According to PBEsol ΔSCF on r2SCAN geometries, a vacancy of N in h-BN [P63/mmc] (at the measured lattice, charge -1, atom: B with 3 N at 1.43 to 1.45 Å, 2.9 Å from the defect) (remark: such values missed their lab check, which had only other elements) has a core-level B 1s binding-energy shift (relative to the perfect crystal) of -1.71 eV.